Computed values

## Ga3BN2P2 in #115
LDA results
remark: doubtful: it includes the strain energy of another functional's geometry
formation enthalpy: -0.38 eV atom⁻¹

## AgGaSeTe in #9
r²SCAN+D3(BJ) results
remark: doubtful: it includes the strain energy of another functional's geometry
formation enthalpy: -0.41 eV atom⁻¹